Computed values

formula & symmetry & method & remark & second-order NLO tensor element d$_{11}$ [pm/V] & second-order NLO tensor element d$_{32}$ [pm/V] & second-order NLO tensor element d$_{33}$ [pm/V] & second-order NLO tensor element d$_{31}$ [pm/V] & second-order NLO tensor element d$_{13}$ [pm/V] & second-order NLO tensor element d$_{12}$ [pm/V] \\
\hline
monoclinic ordered In$_{0.5}$Ga$_{1.5}$O$_3$ & Cm, monoclinic & r²SCAN & signs depend on the cell's orientation & -2.50 & -1.03 & 0.49 & -0.46 & 0.25 & -0.18 \\